According to HSE06 on r2SCAN+rVV10 geometries, Ruddlesden-Popper-type Sr₃Ti₂O₇ (zero applied stress) (remark: not checked against measurements) has an energy relative to 2 perovskite SrTiO3 + 1 rock-salt SrO of -256.5 meV per formula unit.